When CH4 adsorbed on Al-terminated D023-ZrAl3(110) is calculated with optB88-vdW//rev-vdW-DF2 (remark: the same calculation in rev-vdW-DF2 missed its lab check on binding energies), the harmonic free energy of adsorption at 10 Pa (200 °C) is 0.63 eV, the harmonic free energy of adsorption at 10 Pa (300 °C) is 0.78 eV and the harmonic free energy of adsorption at 10 Pa (400 °C) is 0.92 eV.
When Ta(CH3O)5* on the N-terminated ε-TaN(10-11) surface is calculated with optB88-vdW//rev-vdW-DF2 (remark: the same calculation in rev-vdW-DF2 missed its lab check on binding energies; some starts fell apart, so it may be short-lived), the harmonic free energy of adsorption at 10 Pa (200 °C) is -2.98 eV, the harmonic free energy of adsorption at 10 Pa (300 °C) is -2.61 eV and the harmonic free energy of adsorption at 10 Pa (400 °C) is -2.24 eV.
When CH2CCH2 adsorbed on Al/Cu-terminated η2-CuAl(001) (axes b < c < a) is calculated with r2SCAN+rVV10//rev-vdW-DF2 (remark: the same calculation in rev-vdW-DF2 missed its lab check on binding energies), the harmonic free energy of adsorption at 10 Pa (200 °C) is -1.11 eV, the harmonic free energy of adsorption at 10 Pa (300 °C) is -0.83 eV and the harmonic free energy of adsorption at 10 Pa (400 °C) is -0.56 eV.
When cyclo[CH(CH2CH3)CH2CH2CH2CH2] adsorbed on Rh(100) is calculated with optB88-vdW//rev-vdW-DF2 (remark: the same calculation in rev-vdW-DF2 missed its lab check on binding energies), the harmonic free energy of adsorption at 10 Pa (200 °C) is 0.18 eV, the harmonic free energy of adsorption at 10 Pa (300 °C) is 0.44 eV and the harmonic free energy of adsorption at 10 Pa (400 °C) is 0.69 eV.
We ran r2SCAN+rVV10//rev-vdW-DF2 on CH3NC(CH3)NCH2 adsorbed on the Al/Ru termination of RuAl(110) (remark: the same calculation in rev-vdW-DF2 missed its lab check on binding energies; the slab's lower magnetic state isn't used) and found that its harmonic free energy of adsorption at 10 Pa (200 °C) is -2.07 eV, its harmonic free energy of adsorption at 10 Pa (300 °C) is -1.76 eV and its harmonic free energy of adsorption at 10 Pa (400 °C) is -1.46 eV.
When N(CH3)3 adsorbed on Al/Cu-terminated θ-CuAl2(101) is calculated with rev-vdW-DF2 (remark: this method missed its lab check on binding energies), the harmonic free energy of adsorption at 10 Pa (200 °C) is 0.23 eV, the harmonic free energy of adsorption at 10 Pa (300 °C) is 0.47 eV and the harmonic free energy of adsorption at 10 Pa (400 °C) is 0.71 eV.
We ran r2SCAN+rVV10//rev-vdW-DF2 on surface-bound CH3 on aluminum-terminated Ni2Al3(10-11) (remark: the same calculation in rev-vdW-DF2 missed its lab check on binding energies) and found that its harmonic free energy of adsorption at 10 Pa (200 °C) is -1.36 eV, its harmonic free energy of adsorption at 10 Pa (300 °C) is -1.14 eV and its harmonic free energy of adsorption at 10 Pa (400 °C) is -0.91 eV.
When SiBrI3 on the Mo/Si-terminated (110) surface of tetragonal MoSi2 is calculated with RPBE//rev-vdW-DF2 (remark: the same calculation in rev-vdW-DF2 missed its lab check on binding energies), the harmonic free energy of adsorption at 10 Pa (200 °C) is -0.08 eV, the harmonic free energy of adsorption at 10 Pa (300 °C) is 0.19 eV and the harmonic free energy of adsorption at 10 Pa (400 °C) is 0.46 eV.
We ran r2SCAN+rVV10//rev-vdW-DF2 on Ni(iPr-amd)2 adsorbed on Al-terminated NiAl(100) (iPr-amd: N,N'-diisopropylacetamidinate) (remark: the same calculation in rev-vdW-DF2 missed its lab check on binding energies; an adsorbed state has a lower form, perhaps behind a barrier; some starts fell apart, so it may be short-lived) and found that its harmonic free energy of adsorption at 10 Pa (200 °C) is 0.42 eV, its harmonic free energy of adsorption at 10 Pa (300 °C) is 0.74 eV and its harmonic free energy of adsorption at 10 Pa (400 °C) is 1.05 eV.
When Hacac adsorbed on Ni/Si-terminated NiSi(010) (axes b < a < c) (Hacac: acetylacetone (enol)) is calculated with optB88-vdW//rev-vdW-DF2 (remark: the same calculation in rev-vdW-DF2 missed its lab check on binding energies), the harmonic free energy of adsorption at 10 Pa (200 °C) is -0.72 eV, the harmonic free energy of adsorption at 10 Pa (300 °C) is -0.40 eV and the harmonic free energy of adsorption at 10 Pa (400 °C) is -0.09 eV.
We ran RPBE//rev-vdW-DF2 on CH3I adsorbed on Sc/Si-terminated ScSi(010) (axes c < a < b) (remark: the same calculation in rev-vdW-DF2 missed its lab check on binding energies) and found that its harmonic free energy of adsorption at 10 Pa (200 °C) is 0.72 eV, its harmonic free energy of adsorption at 10 Pa (300 °C) is 0.94 eV and its harmonic free energy of adsorption at 10 Pa (400 °C) is 1.15 eV.
When CH2CF2* on Ir(100) is calculated with RPBE//rev-vdW-DF2 (remark: the same calculation in rev-vdW-DF2 missed its lab check on binding energies), the harmonic free energy of adsorption at 10 Pa (200 °C) is 0.48 eV, the harmonic free energy of adsorption at 10 Pa (300 °C) is 0.75 eV and the harmonic free energy of adsorption at 10 Pa (400 °C) is 1.00 eV.
We ran r2SCAN+rVV10//rev-vdW-DF2 on Ti(CH3)2Cp2 adsorbed on N/Ti-terminated TiN(100) (remark: the same calculation in rev-vdW-DF2 missed its lab check on binding energies) and found that its harmonic free energy of adsorption at 10 Pa (200 °C) is 0.25 eV, its harmonic free energy of adsorption at 10 Pa (300 °C) is 0.52 eV and its harmonic free energy of adsorption at 10 Pa (400 °C) is 0.78 eV.
When Co(acac)3 adsorbed on Co/Si-terminated CoSi2(110) (acac: acetylacetonate) is calculated with rev-vdW-DF2 (remark: this method missed its lab check on binding energies), the harmonic free energy of adsorption at 10 Pa (200 °C) is -0.15 eV, the harmonic free energy of adsorption at 10 Pa (300 °C) is 0.24 eV and the harmonic free energy of adsorption at 10 Pa (400 °C) is 0.62 eV.
We ran RPBE//rev-vdW-DF2 on SiH4* on Si-terminated HfSi(210) (cell axes b < c < a) (remark: the same calculation in rev-vdW-DF2 missed its lab check on binding energies) and found that its harmonic free energy of adsorption at 10 Pa (200 °C) is 0.60 eV, its harmonic free energy of adsorption at 10 Pa (300 °C) is 0.84 eV and its harmonic free energy of adsorption at 10 Pa (400 °C) is 1.07 eV.
We ran optB88-vdW//rev-vdW-DF2 on Co(acac)3 on Co(0001) (acac: acetylacetonate) (remark: the same calculation in rev-vdW-DF2 missed its lab check on binding energies) and found that its harmonic free energy of adsorption at 10 Pa (200 °C) is -0.97 eV, its harmonic free energy of adsorption at 10 Pa (300 °C) is -0.61 eV and its harmonic free energy of adsorption at 10 Pa (400 °C) is -0.26 eV.
We ran optB88-vdW//rev-vdW-DF2 on cyclo[CH2CH2CH2CH2CH2CH2] adsorbed on Si/Ti-terminated C54-TiSi2(131) (axes a < b < c) (remark: the same calculation in rev-vdW-DF2 missed its lab check on binding energies) and found that its harmonic free energy of adsorption at 10 Pa (200 °C) is 0.28 eV, its harmonic free energy of adsorption at 10 Pa (300 °C) is 0.51 eV and its harmonic free energy of adsorption at 10 Pa (400 °C) is 0.74 eV.
We ran r2SCAN+rVV10//rev-vdW-DF2 on SiF3CH3 adsorbed on Si/Ti-terminated Ti5Si3(0001) (remark: the same calculation in rev-vdW-DF2 missed its lab check on binding energies; run without spin, with rev-vdW-DF2's change with spin added; the program warned about an electronic state) and found that its harmonic free energy of adsorption at 10 Pa (200 °C) is -0.24 eV, its harmonic free energy of adsorption at 10 Pa (300 °C) is 0.02 eV and its harmonic free energy of adsorption at 10 Pa (400 °C) is 0.27 eV.